Computed values

r2SCAN meta-GGA gives a Zn atom (bonded to 4 O; 3.67 Å from the defect) at an O vacancy holding two H (charge +2; as one H on metal and a hydroxyl; the missing O was bonded to 3 In and 1 Zn; nearest metals In at 2.0 Å, Zn at 2.3 Å, In at 2.4 Å, In at 2.8 Å and Zn at 2.8 Å) in In-Ga-Zn oxide (amorphous, 2:1:3 metal atomic ratio) (remark: not checked against measurements; a learned potential made the glass; without the cell's charged background, about 0.2 eV higher per unit of positive charge; with the core hole its sign may differ) a Zn 1s BE shift (initial state only) vs. mean Zn BE of the defect-free film of -0.03 eV and an initial-state Zn 1s core-level binding energy shift relative to the same atom in the defect-free structure of 0.07 eV.

r2SCAN meta-GGA gives a Zn atom (bonded to 5 O; 3.12 Å from the defect) at interstitial H (charge -1; as a hydroxyl; nearest metals Ga at 2.4 Å, Zn at 2.7 Å, Ga at 2.7 Å, Ga at 3.0 Å and Zn at 3.1 Å) in amorphous Ga-Zn oxide (Ga:Zn = 2:1) (remark: not checked against measurements; a learned potential made the glass; metals trap two of the electrons; without the cell's charged background, about 0.2 eV higher per unit of positive charge; with the core hole its sign may differ) a Zn 1s BE shift (initial state only) vs. mean Zn BE of the defect-free film of -0.04 eV and an initial-state Zn 1s core-level binding energy shift relative to the same atom in the defect-free structure of 0.09 eV.

r2SCAN meta-GGA gives a Zn atom (bonded to 4 O; 3.83 Å from the defect) at interstitial H (charge -1; as H on metal; nearest metals Ga at 1.7 Å, In at 2.1 Å, Zn at 3.5 Å, Ga at 3.6 Å and Ga at 3.8 Å) in In-Ga-Zn oxide (amorphous, 1:2:1 metal atomic ratio) (remark: not checked against measurements; a learned potential made the glass; usually not the lowest form at this charge; includes a lasting rearrangement of the glass; without the cell's charged background, about 0.2 eV higher per unit of positive charge; with the core hole its sign may differ) a Zn 1s BE shift (initial state only) vs. mean Zn BE of the defect-free film of 0.21 eV and an initial-state Zn 1s core-level binding energy shift relative to the same atom in the defect-free structure of -0.39 eV.

r2SCAN meta-GGA gives a Zn atom (bonded to 4 O; 3.14 Å from the defect) at an O vacancy with one H 2.5 Å away (charge -1; as H on metal; the missing O was bonded to 2 In and 2 Zn; the metals nearest to the vacant site are In at 1.7 Å, Zn at 1.8 Å, In at 2.1 Å, Zn at 2.3 Å and Ga at 3.4 Å) in a-InGaZnO4 at a low density of 5.24 g/cm³ (remark: not checked against measurements; a learned potential made the glass; it may ionize in a larger cell; metals trap two of the electrons, and in HSE06 such forms are almost never as stable as charge +1; without the cell's charged background, about 0.2 eV higher per unit of positive charge; with the core hole its sign may differ) a Zn 1s BE shift (initial state only) vs. mean Zn BE of the defect-free film of -0.27 eV and an initial-state Zn 1s core-level binding energy shift relative to the same atom in the defect-free structure of -0.20 eV.

r2SCAN meta-GGA gives a Zn atom (bonded to 4 O; 3.11 Å from the defect) at an O vacancy holding one H (charge -1; as H on metal; the missing O was bonded to 3 In and 1 Zn; nearest metals In at 2.1 Å, Zn at 2.3 Å, In at 2.4 Å, In at 2.4 Å and In at 3.1 Å) in In-Ga-Zn oxide (amorphous, 1:3:6 metal atomic ratio) (remark: not checked against measurements; a learned potential made the glass; it may ionize in a larger cell; metals trap two of the electrons, and in HSE06 such forms are almost never as stable as charge +1; without the cell's charged background, about 0.2 eV higher per unit of positive charge; with the core hole its sign may differ) a Zn 1s BE shift (initial state only) vs. mean Zn BE of the defect-free film of 0.16 eV and an initial-state Zn 1s core-level binding energy shift relative to the same atom in the defect-free structure of 0.01 eV.

r2SCAN meta-GGA gives a Zn atom (neighbours O at 1.94, 1.98 and 2.08 Å; H at 1.66 Å; nearest metal Zn at 2.68 Å; 1.66 Å from the defect) at an O vacancy holding one H (charge +1; as H on metal; the missing O was bonded to 1 In and 2 Zn; nearest metals Zn at 1.9 Å, Zn at 1.9 Å, In at 2.8 Å, Ga at 3.2 Å and Ga at 3.4 Å) in amorphous In-Ga-Zn oxide (In:Ga:Zn = 1:1:2) (remark: not checked against measurements; a learned potential made the glass; without the cell's charged background, about 0.2 eV higher per unit of positive charge; with the core hole its sign may differ) a Zn 1s BE shift (initial state only) vs. mean Zn BE of the defect-free film of 0.79 eV and an initial-state Zn 1s core-level binding energy shift relative to the same atom in the defect-free structure of 0.57 eV.

r2SCAN meta-GGA gives a Zn atom (bonded to 4 O; 3.48 Å from the defect) at an O vacancy (charge +2; the missing O was bonded to 2 Ga and 2 Zn; nearest metals Zn at 2.1 Å, Ga at 2.2 Å, Ga at 2.5 Å, Zn at 2.6 Å and Zn at 3.1 Å) in a-Ga-Zn-O (cation ratio Ga:Zn = 1:2) (remark: not checked against measurements; a learned potential made the glass; includes a lasting rearrangement of the glass; without the cell's charged background, about 0.2 eV higher per unit of positive charge; with the core hole its sign may differ) a Zn 1s BE shift (initial state only) vs. mean Zn BE of the defect-free film of 0.52 eV and an initial-state Zn 1s core-level binding energy shift relative to the same atom in the defect-free structure of -0.02 eV.

r2SCAN meta-GGA gives a Zn atom (bonded to 5 O; 3.14 Å from the defect) at an O vacancy holding one H (charge +1; as H on metal; the missing O was bonded to 4 Zn; nearest metals Zn at 1.9 Å, Zn at 2.0 Å, Zn at 2.0 Å, Zn at 2.4 Å and Zn at 3.1 Å) in a-Ga-Zn-O (cation ratio Ga:Zn = 1:5) (remark: not checked against measurements; a learned potential made the glass; without the cell's charged background, about 0.2 eV higher per unit of positive charge; with the core hole its sign may differ) a Zn 1s BE shift (initial state only) vs. mean Zn BE of the defect-free film of -0.18 eV and an initial-state Zn 1s core-level binding energy shift relative to the same atom in the defect-free structure of 0.02 eV.

r2SCAN meta-GGA gives a Zn atom (bonded to 4 O; 3.78 Å from the defect) at an O vacancy holding one H (charge -1; as H on metal; the missing O was bonded to 1 In and 3 Zn; nearest metals Zn at 1.6 Å, Zn at 1.9 Å, In at 2.1 Å, Zn at 2.5 Å and Zn at 3.1 Å) in a-In-Zn-O (cation ratio In:Zn = 1:5) (remark: not checked against measurements; a learned potential made the glass; it may ionize in a larger cell; metals trap two of the electrons, and in HSE06 such forms are almost never as stable as charge +1; without the cell's charged background, about 0.2 eV higher per unit of positive charge; with the core hole its sign may differ) a Zn 1s BE shift (initial state only) vs. mean Zn BE of the defect-free film of 0.10 eV and an initial-state Zn 1s core-level binding energy shift relative to the same atom in the defect-free structure of 0.00 eV.

r2SCAN meta-GGA gives a Zn atom (bonded to 4 O; 2.53 Å from the defect) at an O vacancy with one H 3.2 Å away (charge -1; as H on metal; the missing O was bonded to 4 Zn; the metals nearest to the vacant site are Zn at 1.5 Å, Zn at 1.6 Å, Zn at 2.0 Å, Zn at 2.7 Å and Zn at 3.2 Å) in amorphous In-Zn oxide (In:Zn = 1:3) (remark: not checked against measurements; a learned potential made the glass; it may ionize in a larger cell; metals trap two of the electrons, and in HSE06 such forms are almost never as stable as charge +1; without the cell's charged background, about 0.2 eV higher per unit of positive charge; with the core hole its sign may differ) a Zn 1s BE shift (initial state only) vs. mean Zn BE of the defect-free film of 0.12 eV and an initial-state Zn 1s core-level binding energy shift relative to the same atom in the defect-free structure of 0.01 eV.

r2SCAN meta-GGA predicts that a Zn atom (bonded to 5 O; 3.19 Å from the defect) at interstitial H (charge +1; as a hydroxyl; nearest metals In at 2.6 Å, In at 2.6 Å, Zn at 2.7 Å, Zn at 2.7 Å and In at 3.0 Å) in amorphous In-Ga-Zn oxide (In:Ga:Zn = 5:1:6) (remark: not checked against measurements; a learned potential made the glass; without the cell's charged background, about 0.2 eV higher per unit of positive charge; with the core hole its sign may differ) has a Zn 1s BE shift (initial state only) vs. mean Zn BE of the defect-free film of -0.03 eV and an initial-state Zn 1s core-level binding energy shift relative to the same atom in the defect-free structure of -0.12 eV.

r2SCAN meta-GGA gives a Zn atom (neighbours O at 1.96, 1.99 and 2.10 Å; H at 1.57 Å; nearest metal Zn at 2.59 Å; 1.57 Å from the defect) at interstitial H (charge -1; as H on metal; nearest metals Zn at 1.6 Å, Zn at 2.0 Å, Zn at 3.2 Å, Ga at 3.2 Å and Zn at 3.5 Å) in amorphous Ga-Zn oxide (Ga:Zn = 1:1) (remark: not checked against measurements; a learned potential made the glass; usually not the lowest form at this charge; without the cell's charged background, about 0.2 eV higher per unit of positive charge; with the core hole its sign may differ) a Zn 1s BE shift (initial state only) vs. mean Zn BE of the defect-free film of 0.34 eV and an initial-state Zn 1s core-level binding energy shift relative to the same atom in the defect-free structure of 0.28 eV.